Computed values

crystal	system	theory	remark	anisotropic ¹⁹⁵Pt hyperfine coupling constant b (A∥ = a + 2b) [MHz]
aluminum nitride	Al-site Pt, charge +2, spin 1/2, about Cs symmetry, nucleus: Pt with 4 N at 1.97 to 2.03 Å, part of the defect and with the most spin	HSE06	transition-metal guests' couplings missed their lab check; the orbital term is left out, and may be large	288
gallium nitride	Ga-site Pt, charge -1, spin 1, about C3v symmetry, nucleus: Pt with 4 N at 2.09 to 2.18 Å, part of the defect and with the most spin	PBEsol on HSE06 geometries	transition-metal guests' couplings missed their lab check; the orbital term is left out, and may be large	-82.0